At the r2SCAN+U level, Al8 Fe1 Mg3 O36 Si10 (C2) shows an elastic constant (C44) of 43.5 GPa, an elastic constant (C55) of 51.2 GPa, an elastic constant (C66) of 60.6 GPa, an elastic constant (C15) of -0.6 GPa, an elastic constant (C25) of -0.2 GPa and an elastic constant (C35) of -0.5 GPa.
At the r2SCAN level, Au2 Pd2 V1 (I4/mmm) shows an energy of formation of -0.18 eV/atom.
According to r2SCAN, Ba2 Cl2 F1 H1 (P4/nmm) has a mean Bader charge (Ba) of 1.60 e, a mean Bader charge (H) of -0.70 e, a mean Bader charge (Cl) of -0.82 e and a mean Bader charge (F) of -0.85 e.
At the r2SCAN+rVV10 level, C9H10N4O2S (P-1) shows a nearest neighbours (H–N) of 1.01 Å, a nearest neighbours (C–H) of 1.08 Å, a nearest neighbours (O–N) of 1.23 Å, a nearest neighbours (C–N) of 1.30 Å, a nearest neighbours (C–C) of 1.38 Å and a nearest neighbours (C–S) of 1.68 Å.
At the r2SCAN level, N8 Sc4 Ta1 Zr3 (R-3m) shows an electrons per atom (filled shells, N 2p) of 4.2 and a band centre from the Fermi level (filled shells, N 2p) of -4.94 eV.
According to r2SCAN, Pd1 Sr1 Zn2 (Cmcm) has an elastic constant (C44) of 16.5 GPa, an elastic constant (C55) of 19.8 GPa and an elastic constant (C66) of 17.7 GPa.
At the r2SCAN level, Cu1 Pd6 Zn2 (Fmmm) shows a shear modulus of 51.4 GPa, a Young's modulus of 140 GPa, a Poisson ratio of 0.36, a density of 10.9 g/cm³, a hydrostatic bulk modulus of 170 GPa and a universal anisotropy index of 2.9.
According to r2SCAN, Ga7 Pd1 Sr2 (P-4m2) has an electrons per atom (filled shells, Pd 4d) of 9.3, a band centre from the Fermi level (filled shells, Pd 4d) of -3.06 eV, an electrons per atom (filled shells, Ga 4s) of 1.1, a band centre from the Fermi level (filled shells, Ga 4s) of -6.58 eV, an electrons per atom (filled shells, Ga 4p) of 2.3 and a band centre from the Fermi level (filled shells, Ga 4p) of -3.19 eV.
According to r2SCAN, Cu1 Ni1 Pd1 Se4 (Imma) has an electrons per atom (filled shells, Se 4p) of 4.5 and a band centre from the Fermi level (filled shells, Se 4p) of -3.65 eV.
According to r2SCAN, Ge1 La2 Pd4 Pt2 (I4/mmm) has a nearest neighbours (Pt–Ge) of 2.42 Å, a nearest neighbours (Pd–Ge) of 2.46 Å and a nearest neighbours (La–Pt) of 3.13 Å.
At the r2SCAN level, AgIn5S8 (F-43m) shows a bulk over shear modulus of 3.26, a longitudinal sound speed of 4.60 km/s, a transverse sound speed of 2.15 km/s, a mean sound speed of 2.42 km/s, a Debye temperature of 253 K and a minimum lattice thermal conductivity of 0.61 W/(m K).
According to r2SCAN, rock salt LaO (Fm-3m) has a nearest neighbours (La–O) of 2.57 Å.
At the r2SCAN level, Cu1 Nb2 O9 Sr3 (C2/m) shows an energy of formation of -2.87 eV/atom.
At the HSE06 level, RbPbVCl6 (P312) shows a sizes of the largest moments within atomic spheres (V) of 1.76 μB.
At the r2SCAN level, Ba2Pd5Sn3 (Ibam) shows an electrons per atom (filled shells, Ba 5p) of 6.0, a band centre from the Fermi level (filled shells, Ba 5p) of -13.48 eV, an electrons per atom (filled shells, Pd 4d) of 9.5, a band centre from the Fermi level (filled shells, Pd 4d) of -2.84 eV, an electrons per atom (filled shells, Sn 5s) of 1.5 and a band centre from the Fermi level (filled shells, Sn 5s) of -7.52 eV.
According to r2SCAN, YbMgPd (Pnma) has a bulk modulus of 64 GPa.